r2SCAN run on rhombohedral COTi₂ (No. 166) finished: density ρ = 5.14 g/cc, decomposition energy ΔE_d (compound minus competing phases) = -9 meV per atom, E_coh = 6.91 eV atom⁻¹, electronic density of states at the Fermi level N(E_F) = 0.41 per eV per atom
r2SCAN run on rhombohedral Zr-Os-Hg compound Zr₃Os₂Hg₂ (No. 146) finished: density ρ = 13.07 g/cc, decomposition energy ΔE_d (compound minus competing phases) = 177 meV per atom, E_coh = 5.11 eV atom⁻¹, electronic density of states at the Fermi level N(E_F) = 0.44 per eV per atom
HSE06 with spin-orbit coupling run on tetragonal CdCuLiSe₄Si (No. 82) finished: HSE06 k-linear spin-splitting coefficient at the CBM = 0.02 eV Å, relative weight of the Rashba component in the HSE06 conduction-band-edge spin texture = 0.00 %, valley splitting at the valence band maximum (HSE06) = 0.000 meV, offset of the smallest direct gap above the band gap from the HSE06 hybrid functional with spin-orbit interaction = 0.00 eV
r2SCAN run on Cu2S (P-31c) finished: density ρ = 5.92 g/cc, decomposition energy ΔE_d (compound minus competing phases) = 109 meV per atom, E_coh = 3.69 eV atom⁻¹ [measured: Cu2S (phase not stated): density 5.8 g/cm³ (298 K), cohesive energy 3.55 eV per atom (heats of formation)]